Calculated properties

## Zr (space group P63/mmc, no. 194), Ir interstitial
r²SCAN results
local magnetic moment on Ir: 0 Bohr magnetons
trace of the relaxation volume tensor: 20.9 Å³
minimum Ir-Zr distance: 2.54 Å

## Ti2N (space group P42/mnm), Ir migration by the interstitial mechanism
r²SCAN results
Ir magnetic moment in the lowest-energy configuration: 0 Bohr magnetons
defect relaxation volume in the ground state: 16.1 Å³
closest Ir-Ti contact in the lowest-energy structure: 2.17 Å
closest Ir-N contact in the lowest-energy structure: 2.81 Å